Simulation summary

Formula	Symmetry	Method	Remark	Energy of formation [eV/atom]
SiSn	P3m1, #156	r²SCAN	doubtful: it includes the strain energy of another functional's geometry	0.2
AlSi2O6	C222, #21	SCAN	doubtful: it includes the strain energy of another functional's geometry	-2.8
PtFeSn2O6	Cmmm, #65	PBE+U	-	-1.7
Hf2SSe3	C2, #5	GGA-PBE	doubtful: it includes the strain energy of another functional's geometry	-1.1